Within HSE06 on r2SCAN+rVV10 geometries, a free-standing (110) film of 4 cation layers cut from tetragonal (P42/nmc) HfO2 (indexed on a 3.6 × 3.6 × 5.2 Å cell, with 2 H2O taken up on each face per 26 Å² cell) (remark: not checked against measurements; the bare film was held to its symmetry; sensitive to the arrangement of H) is found to have an IP − IP_bare (each from the bulk valence band edge and averaged over both faces) of -2.56 eV.